Computed values

r2SCAN+rVV10 predicts that Nb2NiTe4(0001) (space group P-3m1) (ISPIN = 1) has a surface energy of 0.19 J/m². DFT-r2SCAN predicts that Sc3ReO(10-2) (space group C2/m) has a surface energy of 1.49 J/m². DFT-r2SCAN predicts that V2Ni21B6(110) (space group Fm-3m) (ISPIN = 1) has a surface energy of 2.67 J/m². DFT-r2SCAN gives Ti3Nb2Ga3(0001) (space group P6_3/mcm) a surface energy of 2.07 J/m². DFT-r2SCAN gives the (013) surface of HfNb2Re (space group Immm) a surface energy of 2.63 J/m². DFT-r2SCAN gives Ti6MoRh5(010) (space group Cmmm) a surface energy of 1.89 J/m². DFT-r2SCAN gives K2Cd3SiP4(02-21) (space group P-3m1) a surface energy of 0.34 J/m². DFT-r2SCAN gives the (113) surface of Sc4Co3Ru (space group P4/mmm) a surface energy of 2.04 J/m².